According to DFT-r2SCAN, an O atom (bonded to 3 In; 3.57 Å from the defect) at an O vacancy holding one H (charge -1; as H on metal; the missing O was bonded to 2 In and 2 Zn; nearest metals In at 1.5 Å, In at 2.1 Å, Zn at 2.5 Å, Zn at 2.6 Å and Ga at 3.9 Å) in reduced-density amorphous InGaZnO4 (ρ = 5.24 g cm⁻³) (remark: not checked against measurements; a learned potential made the glass; metals trap two of the electrons, and in HSE06 such forms are almost never as stable as charge +1; without the cell's charged background, about 0.2 eV higher per unit of positive charge; with the core hole its sign may differ) has an initial-state ΔBE(O 1s) vs. the O mean in the defect-free film of -0.42 eV and an initial-state ΔBE(O 1s) vs. the same atom without the defect of 0.07 eV.